Compound  Space group  System  Theory  Theoretical direct band gap [eV]
Hg₂Be₂SeTe₃  P3m1, trigonal  (101̄0) in-plane biaxial strain of +2.4%  HSE06  0.169
MgLa2GeO6  R-3  -2% biaxial strain in the (0001) plane  DD-PBE0  6.579